Calculations on interstitial O at the B20 CoSi(001)/Ti-terminated TiN(111) interface (solute coverage 1 atom per 1.15 nm², 6:15 coincidence cell, 0° rotation, TiN strained 1.5% and -2.4%) with RPBE (remark: the same calculation in r2SCAN missed its lab check; an idealized interface, with no sites tried inside the TiN; the interface was relaxed in a higher electronic state; the conductor would break within itself first) yield a Rice-Wang ΔW_sep per solute, solute retained on the cleaved TiN surface (< 0 embrittling) of -2.71 eV.
With PBEsol, we obtain for H at the coincidence interface of Cu(111) with β-Si3N4(0001) (one solute atom per 0.50 nm², matched at 9:1 surface cells, rotated by 0°, Si3N4 strained by -0.3% and -0.3%) (remark: the same calculation in r2SCAN missed its lab check; an idealized interface, with no sites tried inside the Si3N4; the fracture surfaces are metastable; the conductor would break within itself first; includes a transfer of charge that parted faces wouldn't have) a Rice-Wang ΔW_sep per solute, solute retained on the cleaved Si3N4 surface (< 0 embrittling) of -1.01 eV.
Calculations on S at the Σ3 (112)[1-10] symmetric tilt grain boundary in fcc Cu (one solute atom per 0.63 nm²) with RPBE (remark: only its sign in r2SCAN was checked against measurements) yield an effect of solute on work of separation, per solute atom, Rice-Wang (positive = cohesion-enhancing, negative = embrittling), without solute rearrangement to other surface sites of -1.46 eV.
Calculations on the interfacial boron interstitial in coincidence-matched CoSi2(111)/Ti(0001) with the CoSi2 slab terminated by Si (solute coverage 1 atom per 0.86 nm², 7:12 coincidence cell, 10.9° rotation, Ti strained -2.2% and -2.2%) with RPBE (remark: the same calculation in r2SCAN missed its lab check; an idealized interface, with no sites tried inside the Ti; the partner has distorted; the fracture surfaces are metastable; the interface was relaxed in a higher electronic state; the conductor would break within itself first) yield a Rice-Wang ΔW_sep per solute, solute retained on the cleaved CoSi2 surface (< 0 embrittling) of 1.48 eV.
With RPBE, we obtain for Cl substituting for Al at the Σ5 (210)[001] symmetric tilt grain boundary in L12 Al3Sc (one solute atom per 1.12 nm²) (remark: not checked against measurements) an effect of solute on work of separation, per solute atom, Rice-Wang (positive = cohesion-enhancing, negative = embrittling), without solute rearrangement to other surface sites of -1.93 eV.
Calculations on the Cu(111)/double-layer graphene coincidence interface containing Zn (1 solute per 0.66 nm², 12:13 surface-cell coincidence, twist 16.1°, graphene strain -1.5% and -1.5%) with rev-vdW-DF2 (remark: the same calculation in r2SCAN missed its lab check; an idealized interface, with no sites tried inside the graphene) yield a Rice-Wang strengthening energy per solute atom (negative if embrittling) with the solute on the graphene fracture surface of 1.42 eV.
With PBEsol, we obtain for W at the Σ5 (210)[001] symmetric tilt grain boundary in fcc Ir (one solute atom per 0.83 nm²) (remark: only its sign in r2SCAN was checked against measurements; the fracture surfaces are metastable) a change in Griffith work of interfacial separation per solute atom (Rice-Wang, negative if embrittling), solute at the energetically preferred site on either fracture surface of -0.12 eV.
With r2SCAN, we obtain for tetragonal-phase MoSi2(110) / TiN(111) (Ti-terminated) coincidence interface containing interstitial B (solute coverage 1 atom per 0.71 nm², 4:9 coincidence cell, 0.1° rotation, TiN strained 0.9% and 0.6%) (remark: this method missed its lab check; an idealized interface, with no sites tried inside the TiN; the conductor would break within itself first) a Rice-Wang ΔW_sep per solute, solute retained on the cleaved TiN surface (< 0 embrittling) of 0.22 eV and an areal change in work of separation caused by the solute (negative if embrittling), solute on the TiN fracture surface of 0.05 J/m^2.
With r2SCAN, we obtain for an interstitial O at the Σ5 symmetric tilt grain boundary (210)[001] in NiSi2 with the fluorite (CaF2) structure (Γ = 1/1.30 atoms/nm²) (remark: not checked against measurements; the cut leaves faces that lie above the crystal's plain ones) an effect of solute on work of separation, per solute atom, Rice-Wang (positive = cohesion-enhancing, negative = embrittling), without solute rearrangement to other surface sites of -0.26 eV, a change in work of separation per area, solute retained at the site exposed by cleavage of -0.03 J/m^2 and an E_seg^FS of an interstitial solute from bulk NiSi2, solute kept at its as-cleaved position (negative = bound) of -2.33 eV.
With r2SCAN, we obtain for indium at the Σ5 (210)[001] symmetric tilt grain boundary in bcc molybdenum (Γ = 1/0.89 atoms/nm²) (remark: only its sign was checked against measurements) an effect of solute on work of separation, per solute atom, Rice-Wang (positive = cohesion-enhancing, negative = embrittling), without solute rearrangement to other surface sites of -1.06 eV and a change in work of separation per area, solute retained at the site exposed by cleavage of -0.19 J/m^2.
Calculations on interstitial N at the coincidence interface of tetragonal MoSi2(110) with Ru(0001) (one solute atom per 1.24 nm², matched at 7:19 surface cells, rotated by 4.2°, Ru strained by 1.6% and 1.3%) with RPBE (remark: the same calculation in r2SCAN missed its lab check; an idealized interface, with no sites tried inside the Ru; the conductor would break within itself first) yield a ΔW_sep per solute atom (Rice-Wang), solute on the Ru fracture surface, negative for embrittlement of -1.89 eV.
Calculations on B at the Mo(110)/α-quartz SiO2(0001) coincidence interface with O-terminated SiO2 (solute coverage 1 atom per 1.19 nm², 17:6 coincidence cell, 4.7° rotation, SiO2 strained -0.9% and -4.3%) with RPBE (remark: the same calculation in r2SCAN missed its lab check; an idealized interface, with no sites tried inside the SiO2; the partner has distorted; the conductor would break within itself first; the fracture surfaces are metastable; the bare oxygen-rich face may have a lower form) yield a ΔW_sep per solute atom (Rice-Wang), solute on the Mo fracture surface, negative for embrittlement of -0.73 eV.